Simulation summary

PET-OMat-S (machine-learned potential) predicts that S-site P (site 1 of 2) in TaS2H in R3m (on 1 of 14 sublattice sites) (remark: doubtful: it includes the strain energy of another functional's geometry) has a substitution energy of 2.18 eV.

DFT (LDA) predicts that V substituting for W (next to 4 Ti and 10 W) in Ti2W7 in P-3m1 (1 in 28) (remark: doubtful: it includes the strain energy of another functional's geometry) has a substitution energy of 0.27 eV.

DFT (LDA) gives W substituting for Mo (site 1 of 2) in LiAlMo2O8 in P-1 (1 in 8) (remark: doubtful: it includes the strain energy of another functional's geometry) a substitution energy of -0.62 eV.

DFT (r2SCAN) gives N-site As (site 4 of 4) in YSc6N7 in Immm (on 1 of 14 sublattice sites) a substitution energy of 4.02 eV.

hybrid DFT (HSE06) predicts that Te-site As (site 1 of 2) in ordered AgGaS0.5Te1.5 in C2 (on 1 of 12 sublattice sites) (remark: doubtful: it includes the strain energy of another functional's geometry) has a substitution energy of 1.20 eV.

SevenNet-l3i5 (machine-learned potential) gives P substituting for N in ScZr4N4 in I4/m (1 in 16) a substitution energy of 1.86 eV.

SevenNet-l3i5 (machine-learned potential) predicts that Mn-site Zn in AlB2-type MnB2 in P6/mmm (on 1 of 8 sublattice sites) has a substitution energy of 2.09 eV.

DFT (r2SCAN) gives Sr-site La in SrCa2Ga2 in P4/mbm (on 1 of 6 sublattice sites) (remark: doubtful) a substitution energy of -0.05 eV.

DFT (r2SCAN) predicts that Zn-site Al in Sr2ZnNSb in P21/m (on 1 of 8 sublattice sites) (remark: doubtful: the cell's symmetry or starting geometry may have kept it from a lower structure) has a substitution energy of 0.18 eV.

DFT (PBEsol) predicts that I-site Te in Na2ScO6I in R-3 (on 1 of 4 sublattice sites) has a substitution energy of -1.14 eV.

DFT (r2SCAN) gives Sr-site Ba in SrAuAg in Pnma (on 1 of 8 sublattice sites) a substitution energy of 0.09 eV.

vdW-DF3-opt1 gives Cd substituting for Sc (site 3 of 3) in Sc5AlN6 in P-3m1 (1 in 20) (remark: doubtful: it includes the strain energy of another functional's geometry) a substitution energy of 6.74 eV.

DFT (PBEsol) gives Ni-site Cu (5-fold site) in YNi3Si3 in I4/mmm (on 1 of 12 sublattice sites) a substitution energy of 1.01 eV.

DFT (PBEsol) predicts that C-site Si in antiperovskite Co3SnC (on 1 of 7 sublattice sites) has a substitution energy of 0.56 eV.

DFT (PBEsol) gives Ca-site Ba (next to 8 Ge and 4 Pt) in Ca2PtGe3 in P6/mmm (on 1 of 8 sublattice sites) a substitution energy of 0.40 eV.

optB86b-vdW predicts that Si-site Sb in Sc2AlSi2 in C2/m (on 1 of 12 sublattice sites) (remark: doubtful: it includes the strain energy of another functional's geometry) has a substitution energy of 0.75 eV.